Calculated properties

When VCuCl2F in P2/m is calculated with DFT-PBEsol, the mean Cl-site bond distance (CN = 4) is 2.417 Å.